Simulation summary

According to HSE06 hybrid DFT, the (11-20) surface of rubidium lanthanum selenide (RbLaSe$_2$) (No. 166) (film 4.4 angstroms in thickness) has an average nearest-neighbour interatomic distance of 2.984 angstrom, a height difference between the highest and lowest nuclei in the film of 2.483 angstrom and a minimum nearest-neighbour distance of 2.831 angstrom.
According to DFT (PBEsol), a (010)-oriented film of La$_2$C$_2$O (~9 Å thick, indexed on the ordered crystal's axes, outermost C replaced by N) has an average nearest-neighbour interatomic distance of 1.965 angstrom, a distance between the outermost atomic planes of 6.797 angstrom and a substituent–host nearest-neighbor distance in the film of 1.239 angstrom.